DFT results

* Co5Ag3 (P3m1): DFT-PBEsol electronic density of states near the Fermi level (within about 0.4 eV) 0.921 states/eV per atom, near-E_F spin polarization -63.54 %, Hill-averaged shear modulus G_H 54.94 GPa, E_VRH 148.8 GPa, C11 273.6 GPa, C12 161.1 GPa
* La2Ni3AlGe4 (P-4m2): r²SCAN+rVV10 electronic density of states near the Fermi level (within about 0.4 eV) 0.384 states/eV per atom
* TiS (P6_3/mmc), Au on the Ti site, 1 in 18: r²SCAN+SOC electronic density of states near the Fermi level (within about 0.4 eV) 0.655 states/eV per atom
* Sr2Pd4SnSb3 (P-4m2): DFT-PBEsol electronic density of states near the Fermi level (within about 0.4 eV) 0.477 states/eV per atom
* Ta6NbMo (Cmmm), Cr on the Mo site, 1 in 4: DFT-PBEsol electronic density of states near the Fermi level (within about 0.4 eV) 1.237 states/eV per atom
* Pt7Pd (Fm-3m), Ag on the Pt site (next to 12 Pt), 1 in 28: MS-B86bl electronic density of states near the Fermi level (within about 0.4 eV) 1.486 states/eV per atom
* Mg3La3Ir2Au (P31m): vdW-DF3-opt2 electronic density of states near the Fermi level (within about 0.4 eV) 0.646 states/eV per atom
* Sc4Au2CuGa (R-3m): TM electronic density of states near the Fermi level (within about 0.4 eV) 0.778 states/eV per atom
* Mg4Au2Sn (R-3m), Pb on the Sn site, 1 in 4: r²SCAN+SOC electronic density of states near the Fermi level (within about 0.4 eV) 0.309 states/eV per atom
* Sc2Cu2Bi (P4/mbm), neutral N interstitial defect, 30-atom cell: SG4 electronic density of states near the Fermi level (within about 0.4 eV) 0.532 states/eV per atom
* Ca3LaSn12 (P4/mmm), neutral N interstitial defect, 32-atom cell: DFT-PBEsol electronic density of states near the Fermi level (within about 0.4 eV) 0.453 states/eV per atom
* YPd2Sb (P6_3/mmc), neutral B interstitial defect, 32-atom cell: vdW-DF-cx electronic density of states near the Fermi level (within about 0.4 eV) 0.523 states/eV per atom
* Mg5Si3 (I4/mcm): HISS electronic density of states near the Fermi level (within about 0.4 eV) 0.256 states/eV per atom
* KHg4Bi3 (P4/mmm): MGGAC electronic density of states near the Fermi level (within about 0.4 eV) 0.337 states/eV per atom
* MnFe4PdNi4 (P4mm), Pt on the Fe site (site 2 of 4), 12.5% Pt: optB88-vdW electronic density of states near the Fermi level (within about 0.4 eV) 0.935 states/eV per atom, near-E_F spin polarization -32.16 %, cell spin magnetic moment 31.21 μ_B, largest on-site spin moment 3.165 μ_B
* V12AuGa3 (Pmmm): DFT-PBEsol electronic density of states near the Fermi level (within about 0.4 eV) 1.378 states/eV per atom
* WP2 (Cmc21), Zn substituting for W, 1 in 12: N12 electronic density of states near the Fermi level (within about 0.4 eV) 0.240 states/eV per atom
* Hf6FeGe2 (P31m), neutral Hf interstitial, 27-atom cell: r²SCAN+SOC electronic density of states near the Fermi level (within about 0.4 eV) 0.773 states/eV per atom
* Nb3Ir (Pm-3n), Lu substituting for Ir, 12.5% Lu: DFT-r2SCAN electronic density of states near the Fermi level (within about 0.4 eV) 0.760 states/eV per atom
* YIn3Te4 (R-3m), neutral Te vacancy (next to 3 In and 3 Y), 32-atom cell: TM electronic density of states near the Fermi level (within about 0.4 eV) 0.324 states/eV per atom
* Ag2NiGaF8 (Cmmm): DFT-HSE06 electronic density of states near the Fermi level (within about 0.4 eV) 0.113 states/eV per atom, near-E_F spin polarization 100 %, largest on-site spin moment 1.745 μ_B
* Fe2PtNi (I4/mmm), Zn on the Fe site, 1 in 16: N12 electronic density of states near the Fermi level (within about 0.4 eV) 0.829 states/eV per atom, near-E_F spin polarization -33.93 %, largest on-site spin moment 2.638 μ_B
* Ta2Pd9Ga (P4/mmm), neutral Pd vacancy (site 4 of 4), 24-atom cell: SOGGA electronic density of states near the Fermi level (within about 0.4 eV) 0.633 states/eV per atom
* Al3N2P (I-4m2), Se on the P site, 1 in 9: DFT-PBEsol electronic density of states near the Fermi level (within about 0.4 eV) 0.077 states/eV per atom